DFT results

When gaseous Si(SiMe3)F2 (name: difluoro(trimethylsilyl)silicon) is calculated with ωB97M-V//ωB97X-D3(BJ), the Si(3p) character of the hole left by vertical ionisation is 62 %, the Si(3s) character of the hole left by vertical ionisation is 12 %, the F(2p) character of the hole left by vertical ionisation is 10 %, the C(2p) character of the hole left by vertical ionisation is 6 %, the contribution from outside the free atoms' occupied shells to the orbital emptied by vertical ionisation is 7 % and the root-mean-square orbital radius r_rms of the electron removed by vertical ionization is 1.9 angstrom. When gaseous SiCl2(OMe) (name: dichloro(methoxo)silicon) is calculated with ωB97M-V//ωB97X-D3(BJ), the Si(3p) character of the hole left by vertical ionisation is 30 %, the Si(3s) character of the hole left by vertical ionisation is 26 %, the Cl(3p) character of the hole left by vertical ionisation is 25 %, the O(2p) character of the hole left by vertical ionisation is 11 %, the contribution from outside the free atoms' occupied shells to the orbital emptied by vertical ionisation is 6 % and the root-mean-square orbital radius r_rms of the electron removed by vertical ionization is 1.8 angstrom. We ran ωB97M-V//ωB97X-D3(BJ) on gaseous SiH(NH2)2 (name: diamidohydridosilicon) and found that its Si(3p) character of the hole left by vertical ionisation is 48 %, its N(2p) character of the hole left by vertical ionisation is 20 %, its Si(3s) character of the hole left by vertical ionisation is 16 %, its H(1s) character of the hole left by vertical ionisation is 10 %, its contribution from outside the free atoms' occupied shells to the orbital emptied by vertical ionisation is 4 % and its root-mean-square orbital radius r_rms of the electron removed by vertical ionization is 1.7 angstrom. When gaseous SiH2(nPr) (name: dihydrido(propyl)silicon) is calculated with ωB97M-V//ωB97X-D3(BJ), the Si(3p) character of the hole left by vertical ionisation is 76 %, the Si(3s) character of the hole left by vertical ionisation is 8 %, the C(2p) character of the hole left by vertical ionisation is 7 %, the H(1s) character of the hole left by vertical ionisation is 5 % and the root-mean-square orbital radius r_rms of the electron removed by vertical ionization is 1.7 angstrom. When gaseous SiMe2Br (name: bromodimethylsilicon) is calculated with ωB97M-V//ωB97X-D3(BJ), the Si(3p) character of the hole left by vertical ionisation is 53 %, the Si(3s) character of the hole left by vertical ionisation is 14 %, the Br(4p) character of the hole left by vertical ionisation is 13 %, the C(2p) character of the hole left by vertical ionisation is 7 %, the H(1s) character of the hole left by vertical ionisation is 7 % and the root-mean-square orbital radius r_rms of the electron removed by vertical ionization is 1.8 angstrom. When gaseous SiMe(SiH3) (name: methyl(silyl)silicon) is calculated with ωB97M-V//ωB97X-D3(BJ), the Si(3p) character of the hole left by vertical ionisation is 66 %, the Si(3s) character of the hole left by vertical ionisation is 18 %, the H(1s) character of the hole left by vertical ionisation is 10 %, the contribution from outside the free atoms' occupied shells to the orbital emptied by vertical ionisation is 4 % and the root-mean-square orbital radius r_rms of the electron removed by vertical ionization is 1.9 angstrom. When gaseous InMe2(SiH3) (name: dimethyl(silyl)indium) is calculated with ωB97M-V//ωB97X-D3(BJ), the Si(3p) character of the hole left by vertical ionisation is 40 %, the C(2p) character of the hole left by vertical ionisation is 24 %, the In(5p) character of the hole left by vertical ionisation is 15 %, the H(1s) character of the hole left by vertical ionisation is 10 %, the contribution from outside the free atoms' occupied shells to the orbital emptied by vertical ionisation is 4 % and the root-mean-square orbital radius r_rms of the electron removed by vertical ionization is 2.2 angstrom. When gaseous Si5H12 (name: neopentasilane) is calculated with ωB97M-V//ωB97X-D3(BJ), the Si(3p) character of the hole left by vertical ionisation is 77 %, the H(1s) character of the hole left by vertical ionisation is 17 % and the root-mean-square orbital radius r_rms of the electron removed by vertical ionization is 2.3 angstrom.